DFT results

Calculations on a Zn atom (neighbours O at 1.90, 1.99, 2.01 and 2.02 Å; nearest metal In at 2.97 Å; 4.32 Å from the defect) at an O vacancy (charge +1; the missing O was bonded to 1 In and 2 Zn; nearest metals In at 1.9 Å, Zn at 2.4 Å, Zn at 2.7 Å, Ga at 3.2 Å and Ga at 3.4 Å) in amorphous InGaZnO4 of low density (4.75 g/cm³) with HSE06 on r2SCAN geometries (remark: not checked against measurements; a learned potential made the glass; the isotropic part lacks core polarization; this form is never the stable one in HSE06) yield an isotropic HFCC of ⁶⁷Zn of 20.4 MHz, a smallest-magnitude ⁶⁷Zn A-tensor principal component of 19.7 MHz, a ⁶⁷Zn hyperfine tensor eigenvalue of second-largest magnitude of 19.9 MHz and a principal ⁶⁷Zn HFCC (largest in magnitude) of 21.7 MHz.